DFT results

clean Ru(0001) surface, reaction TaCl5 → TaCl4* + Cl* at a full inhibitor layer of butanethiol (bound by BuSH → C4H9S* + ½ H2; 5.7 per nm²), in-plane cell area 1.57 nm² by optB88-vdW//r²SCAN+rVV10 (remark: not checked against measurements; the inhibitors move aside, over an unknown barrier) => reaction energy (from the separated reactants to the adsorbed products) 1.16 eV
non-crystalline SiO$_2$ with 4.1 surface OH groups per square nanometer, reaction O-H* + NiCp2 → O-Ni(C5H5)* + CpH (NiCp2 = bis(cyclopentadienyl)nickel), in-plane cell area 1.45 nm² by rev-vdW-DF2//r²SCAN+rVV10 (remark: not checked against measurements; one patch of a glass that a learned potential made; the reference surface relaxed to a lower form; the slab has a lower form) => reaction energy (from the separated reactants to the separated products) 0.40 eV, reaction energy (from the separated reactants to the separated products, with the surface annealed) 0.20 eV